1. BaO₂Sn (space group P4mm, no. 99): DFT (PBE) calculated minimum vertical band gap 1.444 eV
2. wurtzite GaAs (space group P63mc): bond-order (force field) Hill-averaged shear modulus GH 40.87 GPa, Young's modulus (Voigt–Reuss–Hill average) 103.8 GPa, relative energy vs. the sphalerite-type polymorph 0.00 meV per atom, Poisson's ratio (Voigt–Reuss–Hill average) 0.270, estimated Vickers hardness (empirical correlation) 6.171 GPa, vL (polycrystal) 4.952 km s⁻¹; vs measured: GaAs (F-43m): shear modulus = 48.7 GPa, Young's modulus = 116 GPa, Poisson's ratio = 0.24, longitudinal speed of sound = 5.24 km/s; GaAs (sphalerite, F-43m): Vickers hardness = 7.5 GPa (50 g load)